- In<sub>3</sub>BiTe<sub>4</sub> (I4/mmm, tetragonal): HISS calculated electronic band gap 0.00 eV
- TeSe<sub>2</sub>, 2D sheet: r2SCAN+D3(BJ)-ATM E<sub>vac</sub> − E<sub>VBM</sub> 5.74 eV